DFT results

When the (1-11) surface of AgP15 in P-1 (ending in 3 P over 3 P and 3 P, from the bulk band edges) is calculated with r2SCAN+rVV10, the electron affinity (EA) is 4.2 eV.
When AlV3O9 in C2/c, no. 15 is calculated with r²SCAN, the cell volume per atom is 15 Å3/atom.
When CuP2O6 in C2/c, no. 15 is calculated with r²SCAN, the convex hull distance ΔE_hull is 0.0 meV per atom, the cohesion energy is 5.05 eV/atom and the D_calc is 3.42 g cm⁻³.
We ran r²SCAN on dilute-limit Y incorporation in L10 FePt (remark: it replaces Fe; with a chemical potential of -0.43 eV for the replaced atom) and found that its solution energy referenced to the solute's elemental chemical potential is -1.20 eV.
When the (010) surface of Ag2HgSnSe2S2 in Fmm2 (ending in half a plane of Ag2Se2 over HgSnS2) is calculated with r2SCAN+rVV10, the outward shift δz of outer Se atoms with respect to mid-slab is 0.25 Å and the outward shift δz of outer Ag atoms with respect to mid-slab is -0.98 Å.
When a neutral Si monovacancy in MgSiO3 in Pbca, no. 61 (site 8c at 0.05 0.73 0.66, Si-rich) is calculated with r²SCAN, the formation enthalpy is 12.8 eV.
When a random alloy of As2S0.75Se2.25 in P21/c is calculated with HSE, the calculated band gap in the presence of spin-orbit coupling is 2.13 eV, the calculated smallest valence-to-conduction band separation at the same k-point is 2.45 eV and the calculated band gap bowing parameter is 0.26 eV.
We ran r²SCAN on a substitutionally disordered alloy of Mg0.65Zn0.35WO4 in P2/c, no. 13 and found that its enthalpy of formation is -2.5 eV/atom.
We ran r2SCAN+rVV10 with HSE06 band edges on a Ga-for-Ti substitution in RbTi2Br9 in P2/c, no. 13 and found that its ZPL energy for electron capture by the 0 charge state is 1.70 eV, its relaxation energy for electron capture in charge state 0 is 0.86 eV, its average phonon energy for electron capture in charge state 0 is 19 meV, its lower limit of the Huang-Rhys parameter for electron capture at q = 0 is 45.9, its classical CC-diagram barrier to nonradiative electron trapping by a defect of charge 0 is 0.20 eV and its PL peak position for radiative electron capture by the 0 charge state is 0.84 eV.
We ran r²SCAN on the (10-1) face of MgGe(PO4)2 in C2/m, no. 12 (outermost layer O, subsurface 3 O) and found that its energy of filled surface states above the top of the valence band is 0.65 eV, its E_CBM − ESS (lowest unoccupied surface state) is 0.41 eV and its mean in-plane tensile surface stress is 1.4 N/m.
We ran r2SCAN with HSE06 band edges on Li on Zn's site in ZnGa3ON3 in P1 (site 1a at 0.16 0.82 0.25) (remark: further charges may be stable) and found that its ZPL energy for electron capture by the 0 charge state is 1.87 eV, its relaxation energy for electron capture in charge state 0 is 0.65 eV, its average phonon energy for electron capture in charge state 0 is 56 meV, its lower limit of the Huang-Rhys parameter for electron capture at q = 0 is 11.5, its classical CC-diagram barrier to nonradiative electron trapping by a defect of charge 0 is 0.57 eV and its PL peak position for radiative electron capture by the 0 charge state is 1.22 eV.
When Sc6N5 in C2/m is calculated with r²SCAN, the enthalpy of formation is -2.0 eV/atom.